Task: estimate the DLPNO-CCSD(T)/CBS//B3LYP-D4 plus ωB97M-V/SMD solvation result for the Si-C bond-breaking step in wet etching of low-k SiCOH (modeled by the Si(OSiH3)(OH)2-CH3 cluster) by aqueous OH⁻ (3 extra explicit H2O, [etchant] = 1 M, associative pathway) (remark: this method missed its lab check; the change with temperature is unreliable; B3LYP-D4 and ωB97M-V disagree, so the saddle may be misplaced).
Answer: log₁₀(k_TST/s⁻¹) per bond (80 °C, [etchant] = 1 M) -7.0

Q: What does ωB97M-V//r2SCAN+rVV10 give for the reaction O-Hf(MeCp)2(OMe)* + H2O → O-Hf(MeCp)(OH)(OMe)* + MeCpH (co-reactant's ligand exchange; following O-H* + Hf(MeCp)2Me(OMe) → O-Hf(MeCp)2(OMe)* + CH4; the grafted Hf is bonded to one O of the surface) on α-cristobalite SiO2(101) with 4.9 single silanols per nm² (1.63 nm² cell) (remark: not checked against measurements)?
A: The adsorption energy prior to reaction, negative for binding is -0.68 eV, the reaction energy after desorption of the gaseous product, relative to the separated reactants is 0.47 eV, the E(separated products, best site found) − E(separated reactants) is 0.07 eV, the reaction energy to the adsorbed product state, referenced to the separated reactants, before desorption is -0.21 eV and the product desorption energy is 0.68 eV.

Q: What does LAK + Boltzmann transport with a constant mean free path give for cubic Pt3O4 (Pm-3n, #223) (r2SCAN-optimized geometry) (remark: the same calculation in r2SCAN missed its lab check)?
A: The effective carrier density derived from the magnitude of the averaged Hall coefficient at 295 K is 5.72 ×10²² cm⁻³ and the Hall mobility per nanometre of carrier mean free path (T = 295 K) is 0.654 cm2/V·s.

Task: estimate the transition-state theory on r2SCAN+rVV10 result for MoCl5 adsorbed on a full inhibitor layer of butyl(dimethylamino)dimethylsilane (bound by SiMe2(nBu)(NMe2) + H* → SiC6H15* + C2H7N; 2.7 per nm²), less one molecule per cell, on amorphous Al2O3 with 7.2 OH per nm² (1.11 nm² cell) (remark: not checked against measurements; one patch of a glass that a learned potential made; the reference layer relaxed to a lower form; the slab has a lower form; with estimated vibrations).
Answer: Arrhenius activation energy of molecular desorption at 400 °C 1.22 eV, log10 of the frequency factor for molecular desorption in s⁻¹ at 400 °C 18.6, log10 of the rate constant for non-dissociative desorption in s⁻¹ at 250 °C 6.8, log10 of the rate constant for non-dissociative desorption in s⁻¹ at 400 °C 9.4 and log10 of the rate constant for non-dissociative desorption in s⁻¹ at 550 °C 11.1